Computed values

## GeSi₂N₄ [P2₁/m], Sn_Si (site 1 of 2), 1 of 8 replaced
r²SCAN results
computed widest band gap in the vicinity of the Fermi level: 3.682 eV
computed HOMO-LUMO gap: 3.682 eV

## SrInBi₂ [P4/mmm]
GAM results
near-Fermi-level density of states (DOS, window half-width ≈ 0.4 eV): 0.512 states/eV per atom

## RbCuO [I4/mmm]
B1WC results
computed widest band gap in the vicinity of the Fermi level: 2.587 eV
computed HOMO-LUMO gap: 2.587 eV

## KTl₂AgH₄ [Imm2]
WC results
remark: doubtful: the gap is so narrow that the bands may be inverted
average electron effective mass: 0.33 m_e